DFT results

## CaTiO3 (001) grown on InGaSb2 (100) [zincblende (110)]
r2SCAN+rVV10 results
work of separation: 0.50 J m⁻²
shortest interatomic distance across the interface: 2.19 angstrom
interface dipole (ID): -0.86 eV

## YRh2 (111) grown on TcP3 (100)
r2SCAN+rVV10 results
remark: this method failed a lab check: work of separation
work of separation: 3.14 J m⁻²

## cubic CdS (110) grown on AlInP2 (112) [zincblende (110)], fit 2
r2SCAN+rVV10 results
work of separation: 1.62 J m⁻²
shortest interatomic distance across the interface: 2.30 angstrom
interfacial dipole step Δ_dip: 0.03 eV

## Al (001) on top of layered boron nitride-type BN (0001)
r2SCAN+rVV10 results
interface spacing: 3.87 angstrom

## Bi (0001) on top of AlN (11−20)
r2SCAN+rVV10 with HSE06 band edges results
n-SBH: 3.53 eV

## Ta5Si3/Si (111) contact, with Ba segregated at the interface
DFT (r2SCAN) results
interface energy per unit area: 1.29 J m⁻²

## Nb3Te4 (10-10) grown on B (01-12)
r2SCAN+rVV10 results
remark: this method failed a lab check: work of separation
work of separation: 1.83 J m⁻²

## Pmmn CuTe(001) on Pca21 HfO2(100)
r2SCAN+rVV10 with HSE06 band edges results
remark: this method failed a lab check: a barrier's change between two metals on one substrate
n-SBH: 2.10 eV
p-SBH: 3.94 eV

## ZnTe (110)/CuInSe2 (110) junction
r2SCAN+rVV10 with dielectric-dependent hybrid r2SCAN band edges results
valence band step from CuInSe2 to ZnTe: -0.07 eV

## CrB4 (001) grown on V2AlC (0001)
r2SCAN+rVV10 results
work of separation: 5.70 J m⁻²
shortest interatomic distance across the interface: 2.11 angstrom
contact potential difference Φ(CrB4) − Φ(V2AlC): 0.14 eV

## SnS (100)/MgSiAs2 (100) junction
r2SCAN+rVV10 with HSE06 band edges results
valence band step from MgSiAs2 to SnS: -0.48 eV
conduction band step from MgSiAs2 to SnS: -1.00 eV

## 1L SnSe2 supported on Cu (111)
r2SCAN+rVV10 with HSE06 band edges results
remark: this method failed a lab check: a barrier's change between two contacts, against spectra
n-SBH: 0.035 eV
p-SBH: 1.40 eV

## LaYO3 (100)/Rh2S3 (001) junction
r2SCAN+rVV10 with HSE06 band edges results
valence band step from Rh2S3 to LaYO3: -2.33 eV
conduction band step from Rh2S3 to LaYO3: 2.88 eV

## P63/mmc Pt2B(0001) on P-3m1 TiTe2(0001)
r2SCAN+rVV10 results
work of separation: 1.22 J m⁻²
shortest interatomic distance across the interface: 2.68 angstrom
contact potential difference Φ(Pt2B) − Φ(TiTe2): 0.39 eV

## Ru (0001) grown on Ta2GaC (0001)
r2SCAN+rVV10 results
work of separation: 6.12 J m⁻²
shortest interatomic distance across the interface: 2.53 angstrom
contact potential difference Φ(Ru) − Φ(Ta2GaC): 0.08 eV

## Cr3C (010) grown on AlGaAs2 (100) [zincblende (110)]
r2SCAN+rVV10 results
shortest interatomic distance across the interface: 2.27 angstrom
interface dipole (ID): 0.25 eV